We ran r2SCAN on Y3GaC (Pm-3m) and found that its modulus of rigidity is 71.2 GPa, its E-modulus is 167 GPa, its Poisson's ratio is 0.17, its calculated density is 5.06 g cm⁻³, its bulk modulus B is 84.1 GPa and its universal anisotropy factor A_U is 0.07.
We ran r2SCAN+rVV10 on Rb2KTlCl6 (P21/c) and found that its mean Bader atomic volume of rubidium is 28.7 Å^3, its mean Bader atomic volume of potassium is 20.3 Å^3, its mean Bader atomic volume of thallium is 17.4 Å^3 and its mean Bader atomic volume of chlorine is 35.3 Å^3.
When CoRhZnGe (F-43m) is calculated with r2SCAN, the logarithmic derivative of the magnetic moment with respect to volume is 1.70 and the bulk modulus B is 183 GPa.
When Nb₆Mo₅Ir (Immm, #71) is calculated with r2SCAN, the Fermi-level DOS including spin-orbit effects is 0.53 per eV per atom.
We ran r2SCAN on Pd₃Au₃Ga₂ (P6̄2m, #189) and found that its reflectance dip wavelength is 530 nm and its R at the reflectance dip is 46 %.
We ran r2SCAN on Zr₆RhP₂ (P6̄2m, #189) and found that its imaginary part of the interband dielectric function at 3 eV is 13 and its imaginary part of the interband dielectric function at 5 eV is 11.
We ran r2SCAN on NbGa₂ (Pnma, #62) and found that its niobium 4d density of states at the Fermi energy per eV per niobium atom is 0.77, its gallium 4s density of states at the Fermi energy per eV per gallium atom is 0.010 and its gallium 4p density of states at the Fermi energy per eV per gallium atom is 0.082.
We ran r2SCAN+rVV10 on K₂PbBeBr₆ (R3, #146) and found that its n-type DOS effective mass is 1.7 mₑ, its N_c at 300 K is 5.6e+19 cm⁻³, its gap to the next-higher conduction band is 0.44 eV, its effective mass of holes is 5.8 mₑ, its density-of-states mass m_d* for holes is 11 mₑ and its N_V (300 K) is 9.4e+20 cm⁻³.
When CoInSn₃ (C2/m, #12) is calculated with r2SCAN, the principal EFG component V_zz at the Co site is 1.26 ×10²¹ V/m², the Co quadrupolar asymmetry parameter η_Q is 0.15, the magnitude of the Co quadrupole coupling constant is 12.8 MHz, the max. NQR freq. (Co) is 2.73 MHz, the principal EFG component V_zz at the In site is 13.2 ×10²¹ V/m² and the In quadrupolar asymmetry parameter η_Q is 0.54.
When Ba₃CuSn₃ (C2/m, #12) is calculated with r2SCAN, the worst-axis ρ_0λ is 212 ×10⁻¹⁶ Ω m².
When SrCoRuP₂ (I4̄m2, #119) is calculated with r2SCAN, the imaginary part of the interband dielectric function at 3 eV is 8.6 and the imaginary part of the interband dielectric function at 5 eV is 5.6.
When SrMo2O2(P2O7)2 (P21/c) is calculated with r2SCAN+U, the hydrostatic pressure coefficient of the energy gap is 15.5 meV/GPa, the calculated change in band gap per unit volumetric strain is -1.18 eV, the calculated dE_g^dir/d ln V is -1.21 eV, the logarithmic derivative of the magnetic moment with respect to volume is 0.17 and the bulk modulus B is 76.0 GPa.
When Tl₂Ag₂USe₄ (C2/m, #12) is calculated with r2SCAN+rVV10, the ΔH_f is -0.77 eV atom⁻¹.
We ran r2SCAN+rVV10 on C₁₆H₁₂N₄O₄Zn (C2/c, #15) and found that its energy above the convex hull is 222 meV per atom, its cohesion energy is 5.20 eV atom⁻¹ and its calculated density is 1.77 g cm⁻³.
When Ru5PdGa6 (Immm) is calculated with r2SCAN, the mean atoms-in-molecules (AIM) charge on Ru is -0.59 e, the mean atoms-in-molecules (AIM) charge on Pd is -0.53 e and the mean atoms-in-molecules (AIM) charge on Ga is 0.58 e.
We ran r2SCAN+rVV10 on 1T-ZrTe2 (P-3m1) and found that its CIELAB lightness is 66, its CIE 1976 a* coordinate is 12, its b* (CIELAB color) is 16 and its chroma C* is 20.
When LiBa₂AgO₄ (P4/mmm, #123) is calculated with r2SCAN + SOC, the r2SCAN band gap with spin-orbit coupling is 0.97 eV.
We ran r2SCAN on ZrCoH3 (Cmcm) and found that its elastic constant C11 is 291 GPa, its elastic constant C12 is 89.1 GPa, its elastic constant C13 is 124 GPa, its elastic constant C22 is 263 GPa, its elastic constant C23 is 63.0 GPa and its elastic constant C33 is 252 GPa.
We ran r2SCAN+rVV10 on BaPtBiAs (Cmcm, #63) and found that its reflectance (λ = 450 nm) is 46 %, its reflectance (λ = 550 nm) is 44 %, its reflectance (λ = 633 nm) is 47 % and its reflectance (λ = 650 nm) is 47 %.
We ran r2SCAN on Ta₂MnRh₉ (P4/mmm, #123) and found that its tantalum 5d occupation number per atom is 3.7, its mean energy of the filled tantalum 5d states measured from the Fermi level is -3.30 eV, its manganese 3d occupation number per atom is 5.5, its mean energy of the filled manganese 3d states measured from the Fermi level is -2.79 eV, its rhodium 4d occupation number per atom is 8.2 and its mean energy of the filled rhodium 4d states measured from the Fermi level is -2.93 eV.
We ran r2SCAN on Ni4Rh3Zn (I4/mmm) and found that its magnitude of the Zn quadrupole coupling constant is 9.14 MHz and its max. NQR freq. (Zn) is 2.74 MHz.
We ran r2SCAN on Pt₂Ga₂Bi (I4/mmm, #139) (remark: metallic, and in good metals electrons carry most of the heat) and found that its B/G ratio is 3.48, its longitudinal wave speed c_L is 3.58 km/s, its transverse speed of sound is 1.63 km/s, its average sound speed v_avg is 1.84 km/s, its Θ_D is 207 K and its amorphous limit of the lattice thermal conductivity is 0.54 W/(m·K).
We ran r2SCAN on Nb₂Ni₂Ru (P4/mbm, #127) and found that its mean atoms-in-molecules (AIM) charge on Nb is 1.29 e, its mean atoms-in-molecules (AIM) charge on Ni is -0.90 e and its mean atoms-in-molecules (AIM) charge on Ru is -0.78 e.
We ran r2SCAN on Dy₂Ni₃Si₅ (Ibam, #72) and found that its ΔH_f is -0.82 eV atom⁻¹.
When Sr₂PdPtZn (Imm2, #44) is calculated with r2SCAN, the principal EFG component V_zz at the Sr site is -5.44 ×10²¹ V/m², the Sr quadrupolar asymmetry parameter η_Q is 0.98, the magnitude of the Sr quadrupole coupling constant is 40.2 MHz, the max. NQR freq. (Sr) is 6.14 MHz, the principal EFG component V_zz at the Pd site is -13.4 ×10²¹ V/m² and the Pd quadrupolar asymmetry parameter η_Q is 0.77.
When CsK₂CoH₆ (R3̄, #148) is calculated with r2SCAN, the ΔH_f is -0.25 eV atom⁻¹.
We ran r2SCAN on Li₂Sc₂USe₆ (C2/m, #12) and found that its principal EFG component V_zz at the Li site is 0.012 ×10²¹ V/m², its Li quadrupolar asymmetry parameter η_Q is 0.20, its magnitude of the Li quadrupole coupling constant is 0.012 MHz, its max. NQR freq. (Li) is 0.006 MHz, its principal EFG component V_zz at the Sc site is 0.65 ×10²¹ V/m² and its Sc quadrupolar asymmetry parameter η_Q is 0.06.
When Y₅Ag₂Ga₂ (Cmce, #64) is calculated with r2SCAN, the gallium 4p occupation number per atom is 2.6 and the mean energy of the filled gallium 4p states measured from the Fermi level is -1.61 eV.
When ScHf₃Zn₄ (Pmmm, #47) is calculated with r2SCAN, the d_NN(Hf–Zn) is 2.85 Å and the d_NN(Sc–Zn) is 2.85 Å.
When Li₂MnV(PO₄)₂(OH)₂ (P1̄, #2) is calculated with r2SCAN+U, the manganese 3d occupation number per atom is 4.9, the occupied Mn 3d band center relative to the valence band maximum is -4.13 eV, the vanadium 3d occupation number per atom is 3.0, the occupied V 3d band center relative to the valence band maximum is -2.07 eV, the hydrogen 1s occupation number per atom is 0.3 and the occupied H 1s band center relative to the valence band maximum is -7.20 eV.
When α-NaVO3 (C2/c) is calculated with r2SCAN, the B_0 is 37 GPa.
When KAgZn₂Cl₆ (C2/c, #15) is calculated with r2SCAN+rVV10, the energy above the convex hull is 34 meV per atom, the cohesion energy is 2.96 eV atom⁻¹ and the calculated density is 3.09 g cm⁻³.